r2SCAN on r2SCAN+rVV10 geometries gives an O atom (in C12H27HfO3; bonded to C and Hf; accepting an H bond from O; O-C 1.41 Å, O-Hf 2.01 Å) of the adsorbed product of the step O-H* + Hf(OtBu)4 → O-Hf(OtBu)3* + tBuOH on hydroxylated α-Al2O3(0001), with 15.3 bridging OH per nm² (coverage 0.73 per nm²) (remark: the product may have lower forms) a Bader charge of O (ground state) of -1.25 e, a Bader charge of O (with the core hole, counting its charge) of -0.73 e and an adsorbate's gain of Bader electrons with the core hole (which overstates the charge transfer) of 0.15.

r²SCAN predicts that hydrogen interstitial (H_i) in amorphous Ga-Zn oxide with Ga:Zn = 1:1 (structure 2, 162 atoms per cell) (remark: a learned potential made the glass; the activation energy is too high, to judge by measurements) has a long-range migration barrier from the deepest site (charge +1) of 1.25 eV.

rev-vdW-DF2 predicts that the dissociation step Mo(OH)Cl(ad) → MoCl(ad) + OH(ad) on β-Mo2N(001) with mixed Mo/N termination (remark: this method puts whole depositions too far uphill) has a reaction energy (each species adsorbed separately) of 0.74 eV.

r²SCAN gives wurtzite AlN with Mg on 16.7% of the cation sites and V on 8.33% of the cation sites (stress-free, one quasi-random Al36Mg8V4N48 cell, lowest unconstrained path found for polarization reversal in 48 formula units) (remark: not checked against measurements) a switching barrier of 79.6 meV per formula unit.

rev-vdW-DF2 gives an ordered monolayer of the phosphonic acid C11H23O3P (R-PO(OH)2 → RPO3H* + ½ H2, R = undec-10-enyl) on Cu(111) (clean surface) (2-molecule cell, 5.21 molecules/nm²) (remark: this kind of calculation missed its lab check; such changes were mostly too negative) a change in work function on coating of -0.71 eV.

RPBE//rev-vdW-DF2 predicts that the reaction RuOF* → RuO* + F* on Ru(0001) precovered with 5.9 N per nm² (1.02 nm² cell) (remark: the barrier may be too high, as the path starts above the reactants' lowest state) has an activation barrier from the adsorbed reactant of 1.28 eV, a reverse activation barrier from the separately adsorbed products of 1.53 eV and an energy of the transition state less that on the clean surface, both relative to the gas of 1.37 eV.

HSE predicts that the N_S defect in freestanding single-layer 2H-WS2 at +4% biaxial strain (remark: a lower bound, as the guest's own compounds aren't counted; not checked against measurements) has a formation energy when neutral (W-rich, with N from N2 gas) of 1.02 eV and a formation energy when neutral (S-rich, with N from N2 gas) of 2.31 eV.

LAK + Boltzmann transport with a constant mean free path predicts that AuCu3-type ScPd3 (crystal structure from r2SCAN) (remark: the same calculation in r2SCAN missed its lab check) has an apparent carrier density from the size of the mean Hall coefficient at 295 K of 2.23 ×10²² cm⁻³ and a Hall mobility at 295 K per nm of mean free path of 2.06 cm²/(V s).